reaction [Y(C6H5O7)(H2O)5](aq) ⇌ [Y(C6H4O7)(H2O)5]⁻(aq) + H⁺(aq), ligand, in any protonation state: citrate by PBE0-D3(BJ)/SMD//B3LYP-D4 with no outer waters and a literature proton hydration energy (remark: the same calculation in ωB97M-V/SMD missed its lab check; the method's mean absolute error on like measurements is 4.1 log units) -> pKa at 25 °C 15.0
ionization of [Hf(C3H2O4)(H2O)6]²⁺ in water to H⁺ and the conjugate base [Hf(C3H2O4)(OH)(H2O)5]⁺, ligand, in any protonation state: malonate by ωB97M-V/C-PCM//B3LYP-D4 with no outer waters and a literature proton hydration energy (remark: the same calculation in ωB97M-V/SMD missed its lab check) -> pKa at 25 °C -8.8
acid ionization of [B(C6H6O7)(OH)(H2O)] to [B(C6H5O7)(OH)]⁻ and H⁺ with loss of H2O in aqueous solution, ligand, in any protonation state: citrate by LC-ωPBE-D3(BJ)/SMD//B3LYP-D4 with no outer waters and a literature proton hydration energy (remark: the same calculation in ωB97M-V/SMD missed its lab check; the method's mean absolute error on like measurements is 4.1 log units) -> pKa at 25 °C -4.2
reaction [Pd(HSO4)(H2O)3]⁺(aq) ⇌ [Pd(SO4)(H2O)3](aq) + H⁺(aq), ligand, in any protonation state: sulfate by DLPNO-CCSD(T)/CBS//B3LYP-D4 plus ωB97M-V/SMD solvation with no outer waters and a literature proton hydration energy (remark: the same calculation in ωB97M-V/SMD missed its lab check; the method's mean absolute error on like measurements is 4.4 log units) -> pKa at 25 °C -6.6
formation of [Fe(C2H4O7P2)(H2O)4]²⁻(aq) and H⁺(aq) from [Fe(C2H5O7P2)(H2O)4]⁻(aq), ligand, in any protonation state: 1-hydroxyethane-1,1-diphosphonate by LC-ωPBE-D3(BJ)/SMD//B3LYP-D4 with no outer waters and a literature proton hydration energy (remark: the same calculation in ωB97M-V/SMD missed its lab check; the method's mean absolute error on like measurements is 4.1 log units) -> pKa at 25 °C 11.5
reaction [Fe(NO3)(H2O)5]⁺(aq) ⇌ [Fe(NO3)(OH)(H2O)4](aq) + H⁺(aq), ligand, in any protonation state: nitrate by ωB97M-V/C-PCM//B3LYP-D4 with no outer waters and a literature proton hydration energy (remark: the same calculation in ωB97M-V/SMD missed its lab check) -> pKa at 25 °C 7.4
ionization of [Co(C2H7O7P2)(H2O)4]²⁺ in water to H⁺ and the conjugate base [Co(C2H6O7P2)(H2O)4]⁺, ligand, in any protonation state: 1-hydroxyethane-1,1-diphosphonate by LC-ωPBE-D3(BJ)/SMD//B3LYP-D4 with no outer waters and a literature proton hydration energy (remark: the same calculation in ωB97M-V/SMD missed its lab check; the method's mean absolute error on like measurements is 4.1 log units) -> pKa at 25 °C -7.0
reaction [Ba(C3H2O4)(H2O)8] ⇌ [Ba(C3H2O4)(OH)(H2O)5]⁻ + 2 H2O + H⁺ in aqueous solution, ligand, in any protonation state: malonate by LC-ωPBE-D3(BJ)/SMD//B3LYP-D4 with no outer waters and a literature proton hydration energy (remark: the same calculation in ωB97M-V/SMD missed its lab check; the method's mean absolute error on like measurements is 4.1 log units) -> pKa at 25 °C 17.7
equilibrium between [Y(C4H4O6)(H2O)5]⁺ + H2O and [Y(C4H3O6)(H2O)6] + H⁺ in water, ligand, in any protonation state: L-tartrate by PBE0-D3(BJ)/SMD//B3LYP-D4 with no outer waters and a literature proton hydration energy (remark: the same calculation in ωB97M-V/SMD missed its lab check; the method's mean absolute error on like measurements is 4.1 log units) -> pKa at 25 °C 13.2
ionization of [Y(C5H7O2)(H2O)6]²⁺ in water to H⁺ and the conjugate base [Y(C5H7O2)(OH)(H2O)5]⁺, ligand, in any protonation state: acetylacetonate by PBE0-D3(BJ)/SMD//B3LYP-D4 with 12 explicit outer waters (remark: the same calculation in ωB97M-V/SMD missed its lab check; the method's mean absolute error on like measurements is 2.2 log units) -> pKa at 25 °C 5.5